Simulation summary

[DFT-HSE06] LiLuSiO4 in Pnma: calculated direct gap Eg^dir = 6.59 eV, crystal density = 5.58 g/cm^3, formation energy with respect to competing phases = -2 meV/atom
[DFT-PBE] LiSrNbS4 in I-4: calculated direct gap Eg^dir = 1.47 eV